DFT results

| Crystal | Space group | Case | Functional | Result |
|---|---|---|---|---|
| GaIn3O6 | R-3, No. 148 | - | HSE06 | high-frequency dielectric constant 3.98; optical refractive index 2.00; birefringence 0.028; below-bandgap Fresnel reflectance 0.110; clamped-ion polarisability 14.5 Å³ per formula unit |
| HgCd5O6 | C2/m | at 300 K | r²SCAN | median mean free path Λ of thermal energy carriers 26 nm; median group velocity vg of the heat carriers 2.2 km/s; median phonon scattering time for heat-carrying modes 9.7 ps |